DFT results

At the PW6B95-D3(BJ)//ωB97X-D3(BJ) level, the exchange reaction TaF5(g) + Al(CH3)3(g) → Ta(CH3)F4(g) + Al(CH3)2F(g) (remark: not checked against measurements) shows a reaction enthalpy at 298 K of -38.7 kJ/mol.

At the r2SCAN meta-GGA level, Cl segregated to the coincidence interface between Cu(111) and Al-terminated wurtzite AlN(0001) (Cu-site substitutional solute 1.3 Å off the interface plane, 1 solute per 0.72 nm², 13:9 surface-cell ratio, 13.9° in-plane rotation, AlN under -2.2% and -2.2% strain) (remark: not checked against measurements; an idealized interface, with no sites tried inside the AlN) shows a segregation energy from a substitutional site in bulk Cu (negative if bound) of -1.88 eV.

According to ωB97M-V//ωB97X-D3(BJ), gaseous SOF2 (name: thionyl fluoride) has a S 3p share of the extra electron's orbital in the relaxed anion of 56 %, a O 2p share of the extra electron's orbital in the relaxed anion of 30 %, a F 2p share of the extra electron's orbital in the relaxed anion of 11 % and a root-mean-square radius of the extra electron's orbital in the relaxed anion of 1.4 Å.

According to ωB97M-V/SMD//B3LYP-D4, the first intermediate in the aqueous cleavage of the Si-N bond of Si(OH)3-NH2 (a cluster model of silicon nitride) by OH⁻ with N(CH3)4⁺ (3 further explicit waters, etchant at 1 mol/L, its parts already together, associative path; at this point: adduct) has a Si-N Wiberg bond order (bond to the leaving group) of 0.71, an intrinsic atomic orbital charge on the central Si of 1.82 e and an intrinsic atomic orbital charge on the leaving N of -1.01 e.

At the CCSD(T)//ωB97X-D3(BJ) level, loss of a neutral Sn atom on electron ionization of gaseous Sn(SiH3) to leave SiH3⁺ and 2 free electrons (remark: not checked against measurements; an atom's spin-orbit lowering may be too small) shows a thermochemical threshold energy at 0 K of 10.21 eV.

According to LAK on r2SCAN geometries, an O atom (bonded to 1 In, 1 Ga and 1 Zn; to 2 In, 1 Ga and 1 Zn without the defect; 3.98 Å from the defect) at an O vacancy holding one H (charge -1; as H on metal; the missing O was bonded to 2 In and 1 Zn; nearest metals In at 1.9 Å, In at 2.0 Å, In at 2.6 Å, Ga at 3.2 Å and Ga at 3.3 Å) in InGaZnO4 quenched into the amorphous state at 270 K ps⁻¹ (remark: such values missed their lab check; a learned potential made the glass; metals trap two of the electrons, and in HSE06 such forms are almost never as stable as charge +1; includes a lasting rearrangement of the glass) has a quadrupole coupling C_Q of ¹⁷O of 2.53 MHz.

According to PBE0-D3(BJ) on r2SCAN+rVV10 geometries, the reaction P-O + H2 → P-H + H-O of one molecule with one P-O bond in Si32P4O74 supercell representing PSG with Si/P = 8 (mean value for 3 representative bonds) (remark: barely checked against measurements; the glass is a bond-switching model; probably about 0.2 eV too low, to judge by coupled cluster on molecules; the H passes by way of another atom; at some sites a higher saddle may lie on the way) has a transition-state energy (relative to the free gas and the empty glass) of 2.30 eV and an activation barrier (from the molecule's lowest state beside the bond) of 2.33 eV.

According to r2SCAN on r2SCAN+rVV10 geometries, an F atom (bonded to C; one of 3 alike) of gaseous trifluoroiodomethane (CF3I) (free molecule) has a Bader charge of F (ground state) of -0.66 e and a Bader charge of F (with the core hole, counting its charge) of 0.07 e.

According to GGA-PBEsol, HfO2 in the orthorhombic Pbcn structure with 6.25% Ce substitution on the cation sublattice (cell and ions relaxed to zero stress, single Hf30Ce2O64 SQS cell) has a shortest edge of the pseudocubic cell of 4.945 Å, a middle edge of the pseudocubic cell of 5.214 Å and a longest edge of the pseudocubic cell of 5.705 Å.

According to HSE06 on r2SCAN geometries, interstitial H (charge 0; as H on metal; nearest metals Zn at 1.9 Å, Ga at 1.9 Å, Ga at 2.2 Å, Ga at 2.9 Å and Zn at 2.9 Å) in amorphous Ga-Zn oxide (Ga:Zn = 5:1) (remark: not checked against measurements; a learned potential made the glass; this form is never the stable one in HSE06) has a standard deviation of the whole ESR pattern from In, Ga and H hyperfine splittings of 20.3 mT, a standard deviation of the whole ESR pattern from In, Ga and H hyperfine splittings (without the nucleus that adds most) of 4.5 mT and a participation ratio of the spin (as a share of a cell of about 170 atoms) of 0.029.

According to ωB97X-D3(BJ), gaseous WHF5⁻ (doublet, anion of: pentafluorohydridotungsten) has a zero-point energy of 0.465 eV, a lowest harmonic wavenumber of 16 cm-1 and a highest harmonic wavenumber of 1893 cm-1.

At the scalar-relativistic PBE0 level, an isolated Sc⁰–Cs⁰ atom pair (lowest-energy state found, with respect to the isolated atoms) (remark: not checked against measurements) shows an interaction energy (2 Å apart) of 5.464 eV, an interaction energy (2.2 Å apart) of 2.604 eV, an interaction energy (2.4 Å apart) of 1.205 eV, an interaction energy (2.6 Å apart) of 0.499 eV, an interaction energy (2.8 Å apart) of 0.112 eV and an interaction energy (3 Å apart) of -0.108 eV.

At the B2GP-PLYP-D3(BJ)//ωB97X-D3(BJ) level, gaseous PFBr2 (name: dibromofluorophosphine) shows a vertical ionization energy of 10.22 eV.

At the ωB97M-V//r2SCAN+rVV10 with a CCSD(T) cluster correction level, the reaction Cl* + H* → HCl(g) (recombinative desorption; both atoms leave one Ge atom) with both atoms from the first of two neighbouring top atoms that aren't dimerised (GeH-Cl and GeH-H) on otherwise H-covered Ge (001)-2×1 surface with −1.5% in-plane lattice strain (2.48 nm² supercell) (remark: r2SCAN+rVV10 missed its lab check on barriers) shows an activation barrier of 2.15 eV and a reverse barrier (from the adsorbed products) of 0.71 eV.

At the r2SCAN + spin-orbit coupling + a Boltzmann size-effect model level, NbS in P-6m2 (averaged over orientations, single crystal with fully diffuse surfaces) (remark: not checked against measurements; its bulk resistivity comes from a calculation that missed its lab check) shows a thin-film resistivity at 295 K (5 nm thick) of 28.3 μΩ cm, a thin-film resistivity at 295 K (10 nm thick) of 23.9 μΩ cm, a thin-film resistivity at 295 K (20 nm thick) of 21.8 μΩ cm and a thin-film resistivity at 295 K (50 nm thick) of 20.6 μΩ cm.

At the r2SCAN on r2SCAN+rVV10 geometries level, a surface O atom (bonded to H and 2 Al; donating an H bond to F; 2.0 Å below the adsorbate-free surface's top heavy atom) beside reacted HF (split into F (on Al) and H (on O)) on a-Al2O3 (7.2 F/nm²) (adsorbate coverage of 0.90 per nm²) (remark: one small patch, and a learned potential made the glass; the surface is metastable, as it has a lower form; other products may be lower) shows a Bader charge of O (ground state) of -1.51 e and a Bader charge of O (with the core hole, counting its charge) of -0.90 e.